DFT results

B at the fcc Rh Σ9 (221)[1-10] symmetric tilt GB, solute on the Rh site 0.1 Å away from the interface plane, boundary area of 0.87 nm² per solute atom
functional: r2SCAN
remark: this method missed its lab check
impurity segregation energy, bulk Rh interstitial site as zero (negative = exothermic segregation): 0.06 eV